Calculated properties

formula; case; functional; remark; transition-state energy relative to the adsorbed reactant [eV]; reverse reaction barrier with respect to separately adsorbed products [eV]; ΔΔE_TS (covered − clean, each vs. gas phase) [eV]
the reaction CH3C(C)CHC(C)CH3* → CH3C(C)CH* + CH3CC* on Ru(0001) precovered with 3.9 N per nm²; 1.02 nm² cell; optB88-vdW//rev-vdW-DF2; "the same calculation in rev-vdW-DF2 missed its lab check on clean surfaces' barriers; the layer rearranges into a higher form than its reference, and a lower one may exist; the search may have missed a lower arrangement of the layer"; 1.57; 0.72; 1.01